First-principles data

Calculations on ScTiP in P4/nmm with PBEsol yield a density of states within about 0.2 eV of the Fermi level of 0.927 states/eV per atom, a shear modulus (Hill average) of 73.47 GPa, a Young's modulus (Hill average) of 185.5 GPa, an elastic constant C11 of 184.1 GPa, an elastic constant C12 of 111.4 GPa and an elastic constant C13 of 80.96 GPa.
With PBEsol, we obtain for the (110) surface of CoNi4Cu5 in C2/m (10.1 Å film) a density of states within about 0.2 eV of the Fermi level of 1.072 states/eV per atom, a spin polarisation near the Fermi level of -61.54 % and a largest spin moment on one atom of 1.795 μB.
With HISS, we obtain for a (11-20)-oriented trigonal BaSrPd2P2 surface in P-3m1 (6.2 Å film) a density of states within about 0.2 eV of the Fermi level of 0.410 states/eV per atom.
Calculations on a (10-10)-oriented hexagonal Zr3CoNi2Al3 surface in P-62m (5.9 Å film) with HSE12 yield a density of states within about 0.2 eV of the Fermi level of 0.484 states/eV per atom.
Calculations on a (100)-oriented tetragonal BaPd2GeAs surface in I4/mmm (8.8 Å film) with PBEsol yield a density of states within about 0.2 eV of the Fermi level of 0.502 states/eV per atom.
Calculations on a (110)-oriented tetragonal Ti4Al5 surface in I4/mmm (18.3 Å film) with HSE06 yield a density of states within about 0.2 eV of the Fermi level of 0.569 states/eV per atom.
Calculations on a (001)-oriented tetragonal HfMn4P2 surface in P42/mnm (9.0 Å film) with LDA yield a density of states within about 0.2 eV of the Fermi level of 0.832 states/eV per atom.
With LDA, we obtain for a (100)-oriented film of HfWSi (about 10 Å thick, with Ta for the outermost Hf) a density of states within about 0.2 eV of the Fermi level of 0.670 states/eV per atom.
Calculations on cubic IrCoGe2 in Fm-3m with LDA yield a density of states within about 0.2 eV of the Fermi level of 0.865 states/eV per atom, a mean Fermi velocity of 3.428 10⁵ m/s, a spin polarisation near the Fermi level of -36.25 % and a largest spin moment on one atom of 0.962 μB.
Calculations on a (110)-oriented film of Ti3Fe2Pd (about 8 Å thick (on the ordered crystal's own axes), with Mn for the outermost Fe) with r2SCAN yield a density of states within about 0.2 eV of the Fermi level of 0.853 states/eV per atom.
With HSE06, we obtain for the (100) surface of LaInO in P4/nmm (8.1 Å film) (remark: doubtful) a density of states within about 0.2 eV of the Fermi level of 0.459 states/eV per atom.
Calculations on a (110)-oriented tetragonal Ti3Ru2Pt surface in P4/mmm (6.6 Å film) with r2SCAN yield a density of states within about 0.2 eV of the Fermi level of 0.590 states/eV per atom.
With r2SCAN+SOC, we obtain for a (100)-oriented tetragonal BaMg2AgZn surface in I4mm (9.1 Å film) a density of states within about 0.2 eV of the Fermi level of 0.582 states/eV per atom.
With HISS+SOC, we obtain for the (101) surface of Nb2Co in I4/mcm (9.6 Å film) a density of states within about 0.2 eV of the Fermi level of 0.691 states/eV per atom.
Calculations on a (11-20)-oriented film of CuCoS2 (about 12 Å thick (on the ordered crystal's own axes), with Cd for the outermost Co) with PBEsol yield a density of states within about 0.2 eV of the Fermi level of 0.518 states/eV per atom.
With HSE06, we obtain for a (110)-oriented monoclinic Sc2Pd2Ge surface in C2/c (9.5 Å film) a density of states within about 0.2 eV of the Fermi level of 0.442 states/eV per atom.